## Au2ZnO4 (space group I4_1/amd), at 600 K
DFT-r2SCAN results
frequency at 50% cumulative lattice thermal conductivity for 100 nm grains: 70 cm^-1
frequency at 90% cumulative lattice thermal conductivity for 100 nm grains: 207 cm^-1

## V2Ca3O3S4 (space group P6_3), at 300 K
DFT-r2SCAN results
frequency at 50% cumulative lattice thermal conductivity for 100 nm grains: 53 cm^-1
frequency at 90% cumulative lattice thermal conductivity for 100 nm grains: 194 cm^-1

## AlGeSe (space group R-3m), at 300 K
r2SCAN+rVV10 results
frequency at 50% cumulative lattice thermal conductivity for 100 nm grains: 80 cm^-1
frequency at 90% cumulative lattice thermal conductivity for 100 nm grains: 140 cm^-1

## LiVO5Te (space group P2_12_12_1), at 300 K
DFT-r2SCAN results
frequency at 50% cumulative lattice thermal conductivity for 100 nm grains: 46 cm^-1
frequency at 90% cumulative lattice thermal conductivity for 100 nm grains: 283 cm^-1

## SnMg2O4 (space group Pbam), at 600 K
DFT-r2SCAN results
frequency at 50% cumulative lattice thermal conductivity for 100 nm grains: 124 cm^-1
frequency at 90% cumulative lattice thermal conductivity for 100 nm grains: 382 cm^-1

## AlBiSr3O6 (space group P2_1/c), at 600 K
DFT-r2SCAN results
frequency at 50% cumulative lattice thermal conductivity for 100 nm grains: 65 cm^-1
frequency at 90% cumulative lattice thermal conductivity for 100 nm grains: 494 cm^-1

## AlZn2AgO4 (space group I-42m), at 300 K
DFT-r2SCAN results
frequency at 50% cumulative lattice thermal conductivity for 100 nm grains: 91 cm^-1
frequency at 90% cumulative lattice thermal conductivity for 100 nm grains: 188 cm^-1

## VOF (space group P2_1), at 600 K
r2SCAN+U results
frequency at 50% cumulative lattice thermal conductivity for 100 nm grains: 118 cm^-1
frequency at 90% cumulative lattice thermal conductivity for 100 nm grains: 246 cm^-1

## SnPtS4 (space group C2/m), at 300 K
r2SCAN+rVV10 results
frequency at 50% cumulative lattice thermal conductivity for 100 nm grains: 86 cm^-1
frequency at 90% cumulative lattice thermal conductivity for 100 nm grains: 141 cm^-1

## MnF2 (space group Pa-3), at 300 K
r2SCAN+U results
frequency at 50% cumulative lattice thermal conductivity for 100 nm grains: 91 cm^-1
frequency at 90% cumulative lattice thermal conductivity for 100 nm grains: 217 cm^-1

## Ti6O13H2 (space group C2/m), at 300 K
DFT-r2SCAN results
frequency at 50% cumulative lattice thermal conductivity for 100 nm grains: 83 cm^-1
frequency at 90% cumulative lattice thermal conductivity for 100 nm grains: 310 cm^-1

## SnTb2S5 (space group Pbam), at 600 K
DFT-r2SCAN results
frequency at 50% cumulative lattice thermal conductivity for 100 nm grains: 66 cm^-1
frequency at 90% cumulative lattice thermal conductivity for 100 nm grains: 166 cm^-1